monoclinic (P21/c) Hf0.5Zr0.5O2 with Y on 12.5% of the cation sites and compensating vacancies on 3.12% of the O sites, clamped to the polar phase's (001) plane at +2% biaxial strain, in its own lowest orientation, one quasi-random Hf14Zr14Y4O62 cell by LDA (remark: not checked against measurements) => energy relative to the polar Pca21 film -46.9 meV per formula unit
La/Ta co-doped tetragonal Hf$_{0.5}$Zr$_{0.5}$O$_2$ (P42/nmc) with 6.25% La and 6.25% Ta on the cation sites, clamped to the polar phase's (001) plane at +2% biaxial strain, in its own lowest orientation, one quasi-random Hf14Zr14La2Ta2O64 cell by r2SCAN+rVV10 (remark: this method missed its lab check; the tetragonal cell is distorted, and is tetragonal only on average) => energy relative to the polar Pca21 film -18.6 meV per formula unit
monoclinic (P21/c) ZrO2 with Sn on 6.25% of the cation sites, clamped to the polar phase's (111) plane at 0% biaxial strain, in its own lowest orientation, one quasi-random Zr30Sn2O64 cell by r2SCAN (remark: not checked against measurements; the monoclinic phase is strongly distorted) => energy relative to the polar Pca21 film 12.6 meV per formula unit
lanthanum-doped tetragonal HfO$_2$ (space group P42/nmc) with La on 6.25% of its cation sites and compensating vacancies on 1.56% of its O sites, clamped to the polar phase's (111) plane at -3% biaxial strain, in its own lowest orientation, one quasi-random Hf30La2O63 cell by r2SCAN (remark: the same calculation in r2SCAN+rVV10 missed its lab check; the tetragonal cell is distorted, and is tetragonal only on average) => energy relative to the polar Pca21 film -5.0 meV per formula unit
N-doped monoclinic Hf$_{0.5}$Zr$_{0.5}$O$_2$ (P21/c) with N on 3.12% of anion sites and charge-compensating vacancies on 1.56% of O sites, clamped to the polar phase's (111) plane at 0% biaxial strain, in its own lowest orientation, one quasi-random Hf16Zr16O61N2 cell by r2SCAN+rVV10 (remark: not checked against measurements; the monoclinic phase is strongly distorted) => energy relative to the polar Pca21 film 40.0 meV per formula unit
Sc-doped antipolar orthorhombic Pbca ZrO$_2$ with 12.5% Sc on the cation sites and 3.12% charge-compensating O vacancies on the O sites, clamped to the polar phase's (001) plane at -2% biaxial strain, in its own lowest orientation, one quasi-random Zr28Sc4O62 cell by r2SCAN+rVV10 (remark: not checked against measurements; the polar phase is strongly distorted) => energy relative to the polar Pca21 film -33.8 meV per formula unit
monoclinic (P21/c) Hf0.5Zr0.5O2 with Ba on 6.25% of the cation sites and compensating vacancies on 3.12% of the O sites, clamped to the polar phase's (111) plane at -2% biaxial strain, in its own lowest orientation, one quasi-random Hf15Zr15Ba2O62 cell by HSE06 on r2SCAN+rVV10 geometries (remark: not checked against measurements) => energy relative to the polar Pca21 film 12.2 meV per formula unit
Sr-doped antipolar orthorhombic Pbca HfO$_2$ with 6.25% Sr on the cation sites and 3.12% charge-compensating O vacancies on the O sites, clamped to the polar phase's (001) plane at -2% biaxial strain, in its own lowest orientation, one quasi-random Hf30Sr2O62 cell by r2SCAN+rVV10 (remark: not checked against measurements) => energy relative to the polar Pca21 film -58.2 meV per formula unit
tetragonal (P42/nmc) Hf0.5Zr0.5O2 with Be on 3.12% of the cation sites and compensating vacancies on 1.56% of the O sites, clamped to the polar phase's (111) plane at 0% biaxial strain, in its own lowest orientation, one quasi-random Zr16Hf15BeO63 cell by r2SCAN (remark: the same calculation in r2SCAN+rVV10 missed its lab check) => energy relative to the polar Pca21 film 24.4 meV per formula unit
monoclinic (P21/c) ZrO2, clamped to the polar phase's (011) plane at -1% biaxial strain, in its own lowest orientation by PBEsol (remark: not checked against measurements) => energy relative to the polar Pca21 film 5.0 meV per formula unit
Y-substituted m-phase HfO$_2$ (P21/c) with an Y cation fraction of 6.25% and a compensating O-vacancy fraction of 1.56%, clamped to the polar phase's (001) plane at -3% biaxial strain, in its own lowest orientation, one quasi-random Hf30Y2O63 cell by r2SCAN (remark: not checked against measurements) => energy relative to the polar Pca21 film -38.3 meV per formula unit
Ti-alloyed polar Pca2₁ HfO$_2$ with Ti on 12.5% of cation sites, clamped to the polar phase's (001) plane at 0% biaxial strain, in its own lowest orientation, one quasi-random Hf28Ti4O64 cell by LDA (remark: not checked against measurements) => energy relative to the polar Pca21 film 0.0 meV per formula unit